DFT results

| compound | space group | case | theory | remark | result |
|---|---|---|---|---|---|
| monoclinic Ga2O3 | - | - | r2SCAN with HSE06 band edges | - | n-type doping limit (E_CBM − EF) -0.83 eV |
| alpha-GeTe | R3m | antisite germanium on the tellurium sublattice, in the growth that favours it most | r2SCAN+rVV10 with HSE06 band edges | further charges may be stable | defect formation energy at the valence band maximum (q = 0) 1.39 eV; defect formation energy at the valence band maximum (q = -1) 1.39 eV; defect formation energy at the valence band maximum (q = -2) 1.39 eV |
| Nb2Pd3Se8 | Pbam | titanium dopant on a niobium site | r2SCAN with HSE06 band edges | - | number of unpaired electrons (q = 0) 1; number of unpaired electrons (q = -1) 0.00 |
| GdFeO3-type BiMnO3 | - | (100) face, top layer 2 O, then Bi | r2SCAN meta-GGA | - | O surface-atom displacement along the outward normal, referenced to the slab center -0.15 Å |
| Sr9Cu2Zn4O14 | C2/m | strontium vacancy, site 4i at 0.19 0 0.07, in the growth that favours it most | r2SCAN with HSE06 band edges | further charges may be stable | defect formation energy at the valence band maximum (q = -1) 4.12 eV; defect formation energy at the valence band maximum (q = -2) 5.54 eV |
| CsNi2F6 | Fd-3m | - | r2SCAN meta-GGA | - | heat of formation -2.40 eV per atom |
| β-KBiS2 | - | sulfur vacancy | HSE06 hybrid DFT | further charges may be stable | transition level ε(0/+2) measured from the VBM 1.55 eV; transition level ε(0/+2) measured down from the CBM 0.59 eV |
| CaEuBr4 | P2/m | - | r2SCAN+rVV10 | - | net magnetization 1.17 μB/atom |